{"formula": "Al₄Ga₃Sb₇", "sg": "No. 160", "xc": "r²SCAN", "mass density [g cm⁻³]": 4.749, "mean nearest-neighbor separation [Å]": 2.663, "cell length a [Å]": 4.357, "unit-cell edge length c [Å]": 74.61, "⟨dNN⟩ (Sb site, 4-fold coordination) [Å]": 2.667}
{"formula": "MoTa₃", "sg": "No. 123", "xc": "HSE", "electronic density of states near the Fermi level (within about 0.4 eV) [states/eV per atom]": 0.926}
{"formula": "ScSbS₂", "sg": "No. 15", "xc": "WC", "computed band gap [eV]": 0.00}
{"formula": "TlCdF₆", "sg": "No. 148", "xc": "r2SCAN+SOC", "formation energy [eV/atom]": -1.80}